When NbMnB [P-62m] is calculated with r2SCAN meta-GGA, the imaginary dielectric function ε_2 (interband only) at 0.5 eV is 28, the imaginary dielectric function ε_2 (interband only) at 0.75 eV is 17, the imaginary dielectric function ε_2 (interband only) at 1 eV is 24, the imaginary dielectric function ε_2 (interband only) at 1.25 eV is 26, the imaginary dielectric function ε_2 (interband only) at 1.5 eV is 30 and the imaginary dielectric function ε_2 (interband only) at 2 eV is 40. We ran r2SCAN meta-GGA on Pu2TeF3 [C2/m] and found that its formation energy per atom is -3.26 eV/atom. We ran r²SCAN+rVV10 on BaCuSe2 [P4/nmm] and found that its Ba 5d contribution to N(E_F) in states per eV per Ba atom is 0.035, its Cu 3d contribution to N(E_F) in states per eV per Cu atom is 0.35 and its Se 4p contribution to N(E_F) in states per eV per Se atom is 0.43. We ran r²SCAN+rVV10 on orthorhombic SrCs2Cl4 [No. 55] and found that its 5p orbital population per Cs atom (occupied states) is 6.0, its occupied Cs 5p band center relative to the valence band maximum is -5.70 eV, its 3p orbital population per Cl atom (occupied states) is 5.8 and its occupied Cl 3p band center relative to the valence band maximum is -0.57 eV. We ran r²SCAN+U on rhombohedral CoCaF6 [No. 148] and found that its electron DOS mass m_de is 4.9 m₀, its effective density of states in the conduction band at 300 K is 2.7e+20 cm^-3, its splitting between the lowest CB and the next like-spin CB is 1.19 eV, its separation between E_c↑ and E_c↓ is 0.57 eV, its hole effective mass m_h* is 6.6 m₀ and its m*_DOS,h is 9.5 m₀. When tetragonal ZrCa2F8 [No. 121] is calculated with r²SCAN shifted to the HSE06 gap, the direct absorption onset at α = 1 μm⁻¹ is 9.00 eV, the computed absorption edge offset above E_g is 0.10 eV, the direct absorption onset at α = 10 μm⁻¹ is 9.36 eV, the direct contribution to the absorption coefficient at 589 nm is 0.00 per μm and the maximum theoretical PV efficiency for a 0.5-micrometer-thick absorber (direct absorption only) is 0.0 %. When rhombohedral GaInO2 [No. 166] is calculated with r2SCAN meta-GGA, the In 5s contribution to N(E_F) in states per eV per In atom is 0.018, the In 5p contribution to N(E_F) in states per eV per In atom is 0.035, the Ga 4s contribution to N(E_F) in states per eV per Ga atom is 0.00, the Ga 4p contribution to N(E_F) in states per eV per Ga atom is 0.002 and the O 2p contribution to N(E_F) in states per eV per O atom is 0.003. When NiMnSe3 [R-3] is calculated with r2SCAN meta-GGA, the computed band gap is 0.00 eV. When orthorhombic ZnScSi [No. 62] is calculated with r2SCAN meta-GGA, the imaginary dielectric function ε_2 (interband only) at 3 eV is 17 and the imaginary dielectric function ε_2 (interband only) at 5 eV is 11. When monoclinic NaN4H12B [No. 9] is calculated with r2SCAN meta-GGA, the effective mass of electrons is 1.30 m₀. When Cs3NaCr2Cl9 [P-3m1] is calculated with r²SCAN+U+rVV10, the electron DOS mass m_de is 0.60 m₀, the effective density of states in the conduction band at 300 K is 1.2e+19 cm^-3, the splitting between the lowest CB and the next like-spin CB is 0.18 eV, the separation between E_c↑ and E_c↓ is 2.25 eV, the hole effective mass m_h* is 2.3 m₀ and the m*_DOS,h is 2.0 m₀. We ran r2SCAN meta-GGA on monoclinic barium thiocyanate [No. 15] and found that its pressure coefficient of the band gap dE_g/dP is -9.7 meV/GPa, its computed hydrostatic deformation potential of the gap (dE_g/dlnV) is 0.16 eV, its computed dE_g^dir/d ln V is 0.43 eV and its bulk modulus is 16.8 GPa.